DFT results

RuF2(H2O)4²⁺ (aq), octahedral, triplet / B3LYP-D4/C-PCM with no outer waters / highest harmonic wavenumber: 3741 cm-1